Computed values

With r²SCAN-D4//ωB97X-D3(BJ), we obtain for the ligand-exchange pathway from In(CH₃)₃ + SiH₂Cl₂ to In(CH₃)₂Cl + SiH₂ClCH₃ in the gas phase (remark: not checked against measurements) a ΔH_rxn at 298 K of -80.9 kJ mol⁻¹.